DFT results

r²SCAN+rVV10 predicts that non-polar orthorhombic (Pbcn) ZrO2 with Sc on 12.5% of the cation sites and W on 6.25% of the cation sites (stress-free, one quasi-random Zr26Sc4W2O64 cell) has an average AIM (Bader) charge of Sc of 2.14 e, an average AIM (Bader) charge of Zr of 2.69 e, an average AIM (Bader) charge of W of 3.15 e and an average AIM (Bader) charge of O of -1.33 e.